Computed values

| compound | symmetry | system | theory | remark | result |
|---|---|---|---|---|---|
| CoPtB | Fmmm | - | PET-OMat-S (machine-learned potential) | doubtful: it relaxed to a cell whose proportions differ from the given one's by over 8%; without LO-TO splitting | ω_max(Γ) 434 cm⁻¹ |
| Al₂Se₂ClBr | Pmm2 | +2.4% equibiaxial strain in (001), other strain components zero | PBE+D3(BJ) | - | elastic strain energy 10.05 meV atom⁻¹; mean biaxial stress (tension positive) 2.932 GPa |
| AgCr₂Te₄ | Fd3̄m | (001) in-plane biaxial strain of +0.5% | DFT-PBEsol | - | net spin moment 0.78 μB per atom |
| Mn₂Sb₂Te₅ | P3̄m1 | - | rev-vdW-DF2 | - | density of electronic states g(E) within roughly 0.2 eV on either side of the Fermi level 0.278 states/eV per atom; electron spin polarization in an energy window around EF 12.83 %; largest on-site spin moment 4.128 Bohr magnetons |
| Ni₄Y₃GdSb₄ | P4̄3m | - | SCAN | - | net spin moment 0.58 μB per atom |
| AgCoSi₂ | Pmc2₁ | - | MACE-MPA-0 (machine-learned potential) | doubtful: it relaxed to a cell whose proportions differ from the given one's by over 8% | average volume per atom 14.0 A^3/atom |
| YGaN₂ | P3m1 | - | DFT-PBEsol | doubtful | hole effective mass (harmonic mean over directions) 1.681 m₀ |
| WCs₄TeO₆ | P3 | strained +4.5% in shear between [11̄00] and [112̄0] | DFT-PBE | doubtful | electron band mass 3.28 m₀ |
| WK₂O₄ | C2/m | at a pressure of 12 GPa | DFT-r2SCAN | doubtful | electron band mass 2.65 m₀ |
| BiAgSeTe | R3m | - | revPBE+D3(BJ) | - | average volume per atom 31.0 A^3/atom |
| ZnMg₂O₃ | C2/m | (010) in-plane biaxial strain of -3% | PET-OMAD-S (machine-learned potential) | - | elastic strain energy 20.44 meV atom⁻¹; mean biaxial stress (tension positive) -11.73 GPa |
| Hf7V | P-6m2 | - | DFT-PBE | doubtful: the average over energy may be far from the value at the Fermi level itself, and can even change the other way | density of electronic states g(E) within roughly 0.2 eV on either side of the Fermi level 1.201 states/eV per atom |